## ceria (CeO2) [Fm-3m]
DFT (r2SCAN) results
density: 7.11 g/cm³
energy above competing phases: -129 meV/atom
cohesive energy: 6.94 eV/atom
experiment: density 7.13 g/cm³ (fluorite)

## HfCuPS [P3m1]
DFT (r2SCAN) results
density: 7.08 g/cm³
cohesive energy: 5.26 eV/atom

## Li2C9Br [P-3m1]
DFT (r2SCAN) results
density: 2.38 g/cm³
energy above competing phases: 9 meV/atom
cohesive energy: 6.38 eV/atom
states at Fermi level: 0.10 per eV per atom

## Fe2WO6 [P42/mnm]
r2SCAN+U results
density: 6.73 g/cm³
energy above competing phases: 13 meV/atom

## CaOs3B2 [P6/mmm]
DFT (r2SCAN) results
density: 13.15 g/cm³
energy above competing phases: 148 meV/atom
cohesive energy: 6.62 eV/atom
states at Fermi level: 0.78 per eV per atom

## tetragonal Ag2ZnSiTe4 [#82]
DFT (r2SCAN) results
density: 5.69 g/cm³
cohesive energy: 2.85 eV/atom

## tetragonal Nb3Ga2 [#127]
r2SCAN+rVV10 results
density: 8.35 g/cm³
energy above competing phases: -35 meV/atom
cohesive energy: 5.71 eV/atom
states at Fermi level: 0.36 per eV per atom

## tetragonal In2PS [#141]
DFT (r2SCAN) results
density: 5.73 g/cm³
energy above competing phases: 119 meV/atom
cohesive energy: 3.21 eV/atom
states at Fermi level: 0.21 per eV per atom

## orthorhombic La2Ti5O13 [#32]
DFT (r2SCAN) results
density: 5.25 g/cm³
cohesive energy: 6.81 eV/atom

## orthorhombic ScAlN2 [#33]
DFT (r2SCAN) results
density: 3.42 g/cm³
energy above competing phases: 177 meV/atom
cohesive energy: 6.03 eV/atom

## orthorhombic CsSrAsSe4 [#19]
r2SCAN+rVV10 results
density: 4.56 g/cm³
energy above competing phases: 52 meV/atom
cohesive energy: 3.45 eV/atom

## rhombohedral Be2GaC [#166]
DFT (r2SCAN) results
density: 4.29 g/cm³
cohesive energy: 4.67 eV/atom
states at Fermi level: 0.096 per eV per atom